- tsumoite (BiTe): r2SCAN+rVV10 equilibrium crystal shape (ECS) elongation 1, flatness of the equilibrium crystal habit 2.88, area fraction of the dominant facet family in the Wulff shape 57 %, mean specific surface energy of the Wulff polyhedron 0.30 J m-2, formation energy of a 5 nm nanoparticle -0.123 eV/atom, sphericity of the Wulff shape 0.76
- Bi4AuTe3 (R-3m, #166): r2SCAN+D4 equilibrium crystal shape (ECS) elongation 1, flatness of the equilibrium crystal habit 2.28, area fraction of the dominant facet family in the Wulff shape 51 %, mean specific surface energy of the Wulff polyhedron 0.29 J m-2, formation energy of a 5 nm nanoparticle -0.038 eV/atom
- Ba4Ge2O (P21/m, #11): r2SCAN+rVV10 equilibrium crystal shape (ECS) elongation 1.17, flatness of the equilibrium crystal habit 1.39, area fraction of the dominant facet family in the Wulff shape 19 %, mean specific surface energy of the Wulff polyhedron 0.49 J m-2, formation energy of a 5 nm nanoparticle -1.074 eV/atom, sphericity of the Wulff shape 0.93
- Sr2Hf3Zn7 (P3m1, #156): r2SCAN+rVV10 equilibrium crystal shape (ECS) elongation 1, flatness of the equilibrium crystal habit 3.07, area fraction of the dominant facet family in the Wulff shape 62 %, mean specific surface energy of the Wulff polyhedron 0.77 J m-2, sphericity of the Wulff shape 0.73